Simulation summary

K1 Li1 Se1 in P4/nmm, No. 129 ((110) in-plane biaxial strain of +1.5%) was studied in PBEsol, where its energy relative to the unstrained cell equals 1.436 meV/atom and its mean in-plane stress, positive in tension equals 0.811 GPa.
Within MEAM (force field), face-centered cubic palladium ((001) in-plane biaxial strain of +1.5%) is found to have an energy relative to the unstrained cell of 2.718 meV/atom and a mean in-plane stress, positive in tension of 1.893 GPa.
Within PET-OMat-S (machine-learned potential), AlB2-type ZrB2 in P6/mmm (-0.8% biaxial strain in the (11-20) plane) is found to have an energy relative to the unstrained cell of 2.373 meV/atom and a mean in-plane stress, positive in tension of -4.730 GPa.
rock-salt MgS in Fm-3m (+3% uniaxial strain along [110], other dimensions held) was studied in PBE, where its energy relative to the unstrained cell equals 6.736 meV/atom and its uniaxial stress, positive in tension equals 3.955 GPa.